Calculated properties

Calculations on NiPtRh$_6$ (#65) with HSEsol (remark: doubtful: a missing or small moment may come from starting with too little spin, or none) yield an energy of mixing ΔE$_{mix}$ (reference states: Rh$_3$Ni and Rh$_3$Pt, both in space group I4/mmm) of -12.79 meV atom⁻¹.